Calculated properties

- K2TeBr4I2 in C2/m, neutral I vacancy, 36-atom cell, from the pure elements: hybrid DFT (HSE06) (remark: doubtful: it includes the strain energy of another functional's geometry) defect formation energy 0.97 eV
- AuSn5P4 in I4/mmm, (001) surface, 13.8 Å thick layer: DFT (r2SCAN) density of states within about 0.2 eV of the Fermi level 0.350 states/eV per atom
- Zn3PbSe4 in Pm-3m: HISS bulk modulus 70 GPa
- TiCrAs in P-62m, (10-10) surface, 11.4 Å film: DFT (PBEsol) net moment 0.28 μB per atom
- Y5PtTe4 in Fmmm, Lu_Y (next to 6 Te), 1-in-15 replacement: DFT (PBEsol) density of states within about 0.4 eV of the Fermi level 0.566 states/eV per atom
- Ca2Sc3InO8 in Cm: PBE0-1/3 energy of mixing from CaSc2O4 and CaIn2O4 in the Cmcm structure 7.264 meV/atom
- Cu6V2S4Te3Se in Cm: PET-MAD-S 1.6 (machine-learned potential) bulk modulus 42 GPa
- NbNiAs in Pnma, (100) surface, 6.2 Å thick layer: DFT (r2SCAN) mean distance to the nearest neighbour 2.406 Å, distance between the film's outermost nuclei 5.828 Å, shortest distance between two atoms 2.253 Å
- CuCd2GaS4 in Cm, (010) surface, 7.8 Å film: HSE03 electron affinity 3.81 eV
- Au2Ag2GaSn7 in Cm, close pair: hybrid DFT (HSE06) (remark: doubtful: it includes the strain energy of another functional's geometry) interaction energy of the pair (negative for attraction) -0.052 eV
- La2PtPdP2 in Amm2: DFT (r2SCAN) density of states within about 0.4 eV of the Fermi level 0.344 states/eV per atom
- K4MgCdSn2 in P-6m2, (11-20) surface, 5.2 Å thick layer: hybrid DFT (HSE06) ionization potential 2.65 eV
- MgZnSiO4 in C2/m, neutral V_Mg (site 1 of 2), 28-atom host supercell: DFT (r2SCAN) mean outward shift of the defect site's first shell of neighbours 0.127 Å, largest shift of a host atom 0.142 Å
- RuPtO4 in P21/c, (010) surface, 6.7 Å thick layer: PBEsol+DMFT largest lasting moment of a d shell in the paramagnet 1.031 μB, largest instantaneous moment of a d shell 1.881 μB, mass enhancement of the quasiparticles 1.754
- Zn3S2Se in P63mc, P_S (site 1 of 2), 1-in-16 replacement: DFT (PBEsol) substitution energy 2.21 eV
- HfPdNiAl in P-6m2, (11-20) surface, 10.4 Å film: DFT-LDA work function 4.64 eV
- W4MoS10 in R3m, neutral S vacancy (site 8 of 10), 45-atom cell, from the pure elements: r²SCAN+D3(BJ) defect formation energy 3.49 eV
- MgPb2S3 in P-3m1, Sb_S (next to 3 Mg and 3 Pb), 1-in-12 replacement: DFT (r2SCAN) lattice constant a 4.064 Å, lattice constant c 10.14 Å, mean distance from the doped site to its 6 nearest neighbours 2.956 Å, change in volume per atom 2.538 %
- Fe4Pt3Co in P-1: HSE12s net moment 2.02 μB per atom
- ZrIrCu in Cmcm, (100) surface, 6.3 Å thick layer: DFT-LDA density of states within about 0.2 eV of the Fermi level 0.638 states/eV per atom
- BaAg2 in P6/mmm, (11-20) surface, 9.6 Å film: DFT (r2SCAN) work function 2.88 eV
- Mn6CN2 in P-31m, (11-20) surface, 7.1 Å thick layer: DFT (PBEsol) work function 3.84 eV
- ScSbS3 in C2/m: EV93 hole mass (harmonic mean over directions) 0.717 m_e
- Co3Ga2Al2 in R-3m, (0001) surface, 6.4 Å thick layer: DFT (r2SCAN) calculated band gap 0.00 eV
- HfTaCN in P3m1, (11-20) surface, 4.6 Å thick layer: DFT (PBEsol) work function 3.93 eV
- rutile magnesium fluoride in P42/mnm, (001) surface, 13.8 Å thick layer: DFT (PBEsol) electron affinity 1.70 eV
- CuAlSeTe in I212121, Bi_Se, 1-in-8 replacement: vdW-DF3-opt2 (remark: doubtful: it includes the strain energy of another functional's geometry) substitution energy 2.16 eV
- Pd5Cu2Sb in I4/mmm, (100) surface, 8.1 Å thick layer: DFT (PBEsol) surface energy 1.63 J/m²
- SnP2 in Pa-3: DFT (r2SCAN) density 4.754 g/cm³, mean distance to the nearest neighbour 2.318 Å, lattice constant a 6.320 Å, mean distance from P to its nearest neighbour 2.133 Å
- ZrTi4S10 in P-3m1, P substituting for S (site 3 of 5), 1 in 30: rVV10 density of states within about 0.4 eV of the Fermi level 0.272 states/eV per atom
- VNb2TaC4 in R-3m, N_C (next to 3 Nb and 3 Ta), 1-in-16 replacement: hybrid DFT (HSE06) density of states within about 0.4 eV of the Fermi level 0.296 states/eV per atom
- Zr3S in Cmcm, Cl substituting for S, 1 in 6: DFT (PBEsol) density of states within about 0.4 eV of the Fermi level 0.739 states/eV per atom